1. Na₂LiAuS₂ (Ibam, #72): r2SCAN volume 20.8 Å³ per atom